* orthorhombic Ca2Si, under uniaxial strain of -3% in the [010] direction: SevenNet-0+D3(BJ) (machine-learned potential) strain energy 2.678 meV atom⁻¹, uniaxial stress σ (positive in tension) -1.144 GPa
* Te11Se [C2], (001)-plane biaxial strain: +2%, cell clamped out of plane: PBEsol (remark: doubtful) strain energy 7.258 meV atom⁻¹
* Ge4Si [Imma], -0.75% biaxial strain in the (010) plane: PBEsol strain energy 1.351 meV atom⁻¹, ⟨σ∥⟩ (tension positive) -1.288 GPa
* ordered Sn0.5Si0.5O2 [P2], under uniaxial strain of -1.5% in the [010] direction: PET-OMAD-S+D3(BJ) (machine-learned potential) strain energy 0.197 meV atom⁻¹, uniaxial stress σ (positive in tension) -0.334 GPa
* 2H-WSe2 [P63/mmc], +2.4% biaxial strain in the (0001) plane, other dimensions held: PET-OMAD-S+D3(BJ) (machine-learned potential) strain energy 17.47 meV atom⁻¹, ⟨σ∥⟩ (tension positive) 5.867 GPa
* ordered Sn0.25Ge0.25Si0.5O2 [Pm], (010)-plane biaxial strain: -1%: rigid-ion Morse (force field) strain energy 2.843 meV atom⁻¹, ⟨σ∥⟩ (tension positive) -4.895 GPa
* InGaO3 (indium gallium oxide) [Cm], under uniaxial strain of -3% in the [010] direction: PBEsol strain energy 7.975 meV atom⁻¹, uniaxial stress σ (positive in tension) -7.010 GPa
* intermetallic Co6Cu [R-3m], (0001)-plane biaxial strain: +2%, cell clamped out of plane: MEAM (force field) strain energy 12.01 meV atom⁻¹, ⟨σ∥⟩ (tension positive) 8.137 GPa